DFT-r2SCAN gives Ca2Mn2C2N in C2/m a maximum on-site magnetic moment of 1.79 μB, a net magnetization of 0.00 T, a magnitude of the spin polarisation P at the Fermi energy of 0.00 % and an energy gain of the FM state over the most stable alternative spin configuration of -148 meV per magnetic atom.
r²SCAN+U predicts that ZnCo3Fe8O16 in P1 has a maximum on-site magnetic moment of 3.96 μB, a net magnetization of 0.74 T and an energy gain of the FM state over the most stable alternative spin configuration of -174 meV per magnetic atom.
DFT-r2SCAN predicts that FeNb4S8 in P63/mmc has a maximum on-site magnetic moment of 3.50 μB, a net magnetization of 0.00 T, a magnitude of the spin polarisation P at the Fermi energy of 0.00 % and an energy gain of the FM state over the most stable alternative spin configuration of -8 meV per magnetic atom.
r²SCAN+rVV10 gives YSc2Sb in P42/n a maximum on-site magnetic moment of 0.28 μB, a net magnetization of 0.10 T, a magnitude of the spin polarisation P at the Fermi energy of 18 % and an energy gain of the FM state over the most stable alternative spin configuration of 5 meV per magnetic atom.
DFT-r2SCAN predicts that LaCoN3 in P21/m has a maximum on-site magnetic moment of 1.18 μB, a net magnetization of 0.00 T, a magnitude of the spin polarisation P at the Fermi energy of 0.00 % and an energy gain of the FM state over the most stable alternative spin configuration of -110 meV per magnetic atom.
r²SCAN+rVV10 predicts that Cs2UF7 in P21/c (remark: the magnetic order is undecided) has a maximum on-site magnetic moment of 0.87 μB, a net magnetization of 0.06 T and an energy gain of the FM state over the most stable alternative spin configuration of 0.0 meV per magnetic atom.
DFT-HSE06 gives Na2NiCrF7 in Imma (remark: the magnetic order is undecided) a maximum on-site magnetic moment of 2.42 μB, a net magnetization of 0.08 T and an energy gain of the FM state over the most stable alternative spin configuration of -3 meV per magnetic atom.
DFT-r2SCAN predicts that NiOs2O6 in P321 has a maximum on-site magnetic moment of 1.52 μB, a net magnetization of 0.09 T and a magnitude of the spin polarisation P at the Fermi energy of 9 %.
r²SCAN+U gives RaCo2V2O8 in I41/acd a maximum on-site magnetic moment of 2.60 μB, a net magnetization of 0.00 T and an energy gain of the FM state over the most stable alternative spin configuration of -11 meV per magnetic atom.
DFT-r2SCAN predicts that V3Ni12Al in P-6m2 has a maximum on-site magnetic moment of 0.59 μB, a net magnetization of 0.10 T, a magnitude of the spin polarisation P at the Fermi energy of 27 % and an energy gain of the FM state over the most stable alternative spin configuration of 22 meV per magnetic atom.
DFT-r2SCAN gives Co4Ir in I4/m a maximum on-site magnetic moment of 2.04 μB, a net magnetization of 1.71 T, a magnitude of the spin polarisation P at the Fermi energy of 60 % and an energy gain of the FM state over the most stable alternative spin configuration of 186 meV per magnetic atom.
DFT-r2SCAN gives cubic Laves phase PuNi2 in Fd-3m a maximum on-site magnetic moment of 4.66 μB, a net magnetization of 0.00 T, a magnitude of the spin polarisation P at the Fermi energy of 0.00 % and an energy gain of the FM state over the most stable alternative spin configuration of -143 meV per magnetic atom.